Calculated properties

At the GGA-PBEsol level, a 4-atom Re cluster on bare rutile TiO2(110) (unreacted with the surface) (remark: the same calculation in r2SCAN+rVV10 missed its lab check; rests on an intact structure that is metastable against reacting with the surface; depends on the slab's thickness) shows an E(heaped or upright) − E(flat-lying) of -0.18 eV. According to GGA-PBEsol, a 5-atom Mg cluster on hydroxylated monoclinic HfO2(-111), with 2.3 terminal OH and 2.3 bridging OH per nm² (unreacted with the surface) (remark: the same calculation in r2SCAN+rVV10 missed its lab check) has an E(heaped or upright) − E(flat-lying) of 0.00 eV. At the rev-vdW-DF2 level, a 6-atom Sn cluster on α-cristobalite SiO2(101) with 2.4 OSiMe3 and 2.4 OH per nm² (unreacted with the surface) (remark: the same calculation in r2SCAN+rVV10 missed its lab check; may include a change of the surface itself; the flat form isn't level) shows an E(heaped or upright) − E(flat-lying) of -1.45 eV. According to RPBE, a 4-atom Au cluster on bare CoSi2(111), ending in a Si-Co-Si trilayer (unreacted with the surface) (remark: the same calculation in r2SCAN+rVV10 missed its lab check) has an E(heaped or upright) − E(flat-lying) of -0.04 eV.